Computed values

According to r2SCAN+rVV10 with HSE06 band edges, Fdd2 Sr3As4(010) on P-3m1 CaMg2Bi2(10-11) has a valence offset (film less substrate) of -0.923 eV and a conduction offset (film less substrate) of -0.363 eV.